When one impact of a neutral 50 eV Ar atom on half-monolayer O on Mo(110), (2×1) structure with O in threefold-coordinated hollow sites (incident at 55° from the normal, on a line that passes 1.28 Å from O 1.1 Å above the top and 1.56 Å from Mo at the top, slab at 0 K) is calculated with r²SCAN molecular dynamics (remark: not checked against measurements; one trajectory, not a mean), the number of the slab's bonds left broken (between the atoms that remain, after relaxing) is 7 and the number of new bonds in the slab (between the atoms that remain, after relaxing) is 5.
When one impact of a neutral 5 eV H atom on clean TiN(100) (incident along the normal, aimed at a point 0.1 Å from the highest Ti atom, on a line that passes 0.10 Å from Ti 0.2 Å below the top and 0.10 Å from N 2.2 Å below the top, slab at 0 K) is calculated with r²SCAN molecular dynamics (remark: not checked against measurements; one trajectory, not a mean; leaves out the loss to the electrons, which may be larger), the number of the slab's bonds left broken is 0.00.
When one impact of a neutral 25 eV Ar atom on monolayer hexagonal BN (h-BN), freestanding (incident along the normal, on a line that passes 0.08 Å from N at the top and 1.38 Å from B at the top, slab at 0 K) is calculated with r²SCAN molecular dynamics (remark: not checked against measurements; one trajectory, not a mean), the number of the slab's bonds left broken is 0.00.